Simulation summary

r2SCAN + spin-orbit coupling gives holes in Zn2SnS4 (space group I-42m) a maximum PF/τ at 300 K of 21 ×10¹⁰ W/(m K² s), a maximum PF/τ at 600 K of 56 ×10¹⁰ W/(m K² s) and a maximum PF/τ at 900 K of 80 ×10¹⁰ W/(m K² s).

r2SCAN + spin-orbit coupling gives electrons in aluminium sulphide (space group R-3c) a maximum power factor per unit relaxation time (PF/τ) for Seebeck magnitudes ≥ 100 μV/K at 600 K of 16 ×10¹⁰ W/(m K² s) and a maximum power factor per unit relaxation time (PF/τ) for Seebeck magnitudes ≥ 100 μV/K at 900 K of 39 ×10¹⁰ W/(m K² s).